DFT results

compound, symmetry, system, method, remark, vacuum work function [eV]
GaS, -, "Sn-for-Ga substitution in a sheet, 1 in 18", PBE, -, 4.35
trigonal TaWMo (11-20), No. 156, 6.8 Å film, PBE, -, 4.70
orthorhombic Pt2GeSi (010), No. 26, 18.3 Å film, PBE, -, 4.59
RuCuAl4, P4/nmm, "(100) surface, 6.2 Å film", r2SCAN+SOC, -, 4.36
hexagonal LiCuPb (11-20), No. 194, 4.7 Å film, r2SCAN, -, 3.98
tetragonal Na4IrO4 (001), No. 87, 4.7 Å film, PBEsol, -, 3.11
monoclinic WMoTe4, No. 6, "2D slab, 1 layer", LDA, -, 4.73
trigonal Zr2TiN3 (10-10), No. 164, 8.2 Å film, PBE, -, 3.67
hexagonal HfTiSbP (11-20), No. 186, 9.3 Å film, PBE, -, 4.18
PtCu2, P-3m1, "(11-20) surface, 4.0 Å film", PBEsol, -, 4.85
monoclinic CoAgAs4 (010), No. 14, 6.0 Å film, PBEsol, -, 4.76
hexagonal WSn2 (0001), No. 180, 5.0 Å film, HSEsol, "doubtful: the k-mesh, or the interpolation on it, may be too coarse", 4.44
monoclinic Cd2P3I (001), No. 15, 14.7 Å film, PBEsol, "doubtful: a missing or small moment may come from starting with too little spin, or none", 4.94
tetragonal Ni2SeTe, No. 99, "2D slab, 2 layers", r2SCAN, doubtful, 5.08
cubic TiCo (110), No. 221, 8.3 Å film, PBEsol, -, 4.16
monoclinic TiW3 (100), No. 12, 13.4 Å film, PBEsol, -, 4.79